At the MEAM (force field) level, monoclinic Ti₃Ni₃Al₂ (space group Pm) (-1% uniaxial deformation along [001]) shows a volume per atom of 13.8 A^3/atom.

According to PET-OMat-S+D3(BJ) (machine-learned potential), Cd4S3Te (space group Cm) (at 4 GPa) has a volume per atom of 25.3 A^3/atom.